Simulation summary

1. Ba3Si4P6(010) surface (P2_1/m): r2SCAN surface energy 0.78 J/m2
2. Hf2MoSi2(211) surface (P4/mbm): r2SCAN surface energy 2.28 J/m2
3. Mn3Al5 (I4/mmm), (001) surface: r2SCAN surface energy 1.58 J/m2
4. FeCo4Al (C2/m), (310) surface: r2SCAN surface energy 2.32 J/m2
5. Na2CuP(110) surface (Cmcm): r²SCAN+rVV10 surface energy 0.63 J/m2
6. Mn5Co2(01-12) surface (R-3m): r2SCAN surface energy 2.05 J/m2
7. Zr3SnO8(-111) surface (P1): r2SCAN surface energy 1.29 J/m2
8. LaIr2O6(2-1-12) surface (P-31m): r2SCAN surface energy 1.21 J/m2
9. LaAg3Ni4O12(110) surface (Im-3): r2SCAN surface energy 1.22 J/m2
10. LiCdPS4(123) surface (I-4): r2SCAN surface energy 0.35 J/m2
11. TiCoBi(110) surface (F-43m), no spin: r2SCAN surface energy 1.54 J/m2
12. stannite Cu2BeSnS4(111) surface: r2SCAN (remark: may be polar) surface energy 0.54 J/m2
13. Sr3CaO4(210) surface (Pm-3m): r2SCAN surface energy 0.98 J/m2
14. LaCrTeO6 (P-31c), (0001) surface: r2SCAN surface energy 1.39 J/m2
15. Nb3Cr3C (Fd-3m), (311) surface, no spin: r2SCAN surface energy 3.21 J/m2
16. Mg3MoN4(110) surface (I-42m): r2SCAN surface energy 1.77 J/m2
17. Li2CdGeSe4(211) surface (I-4): r2SCAN surface energy 0.47 J/m2
18. Y5Ge3(0001) surface (P6_3/mcm): r2SCAN surface energy 1.19 J/m2
19. Nowotny–Juza LiMgAs(110) surface: r2SCAN surface energy 0.75 J/m2
20. SrDy2O4(302) surface (Pnma): r2SCAN surface energy 1.26 J/m2
21. Zn5In2Te8(112) surface (I-4m2): r²SCAN+rVV10 surface energy 0.41 J/m2
22. Zr5Pt3(11-22) surface (P6_3/mcm): r2SCAN surface energy 1.74 J/m2
23. Fe5Sn7(110) surface (I4mm): r2SCAN surface energy 0.76 J/m2
24. Hg3Te2Br2 (I213), (312) surface: r²SCAN+rVV10 (remark: perhaps lowered by a distortion) surface energy 0.40 J/m2
25. C4N4S3 (P21/m), (120) surface: r²SCAN+rVV10 surface energy 0.18 J/m2
26. C14 TbMg2(0001) surface: r2SCAN surface energy 1.00 J/m2
27. V5Te4(40-1) surface (C2/m): r2SCAN surface energy 0.35 J/m2
28. Hf2NiP(100) surface (P2_1/m), no spin: r2SCAN surface energy 2.14 J/m2
29. CdZnTe2(103) surface (I-42d): r²SCAN+rVV10 surface energy 0.54 J/m2
30. cubic perovskite MgSnO3(100) surface: r2SCAN (remark: perhaps lowered by a distortion) surface energy 0.71 J/m2
31. Mn2FeTaO6(0001) surface (R3): r²SCAN+U (remark: may be polar) surface energy 0.97 J/m2
32. Pd4InSi (Pmc21), (010) surface: r2SCAN surface energy 1.25 J/m2